transition-state theory on rev-vdW-DF2//r2SCAN+rVV10 run on clean Ru(0001), reaction [C2H3O2]* + Ta(NMe2)5 → NMe2* + [C2H3O2]Ta(NMe2)4* (Ta(NMe2)5 = pentakis(dimethylamido)tantalum) at a full inhibitor layer of acetic acid (bound by AcOH → C2H3O2* + ½ H2; 7.6 per nm²), 1.57 nm² cell, gas at 10 Pa (remark: not checked against measurements; a surface atom is drawn up, over an unknown barrier; from a constrained structure, not a true saddle; with estimated vibrations) finished: decadic logarithm of the rate coefficient in s⁻¹ for reaction out of the adsorbed state at 250 °C = -60.0
rev-vdW-DF2 run on reaction CF3C(O)2CHC(CF3)O* → hfac* + O* on Ir(111), hfac: hexafluoroacetylacetonate finished: C-O bond length in the transition state (breaking bond) = 1.75 angstrom, absolute value of the transition-state imaginary frequency, frozen slab = 258 cm^-1, net Bader charge of the adsorbate at the transition state = -1.50 e, zero-point vibrational energy correction to the forward reaction barrier = -0.05 eV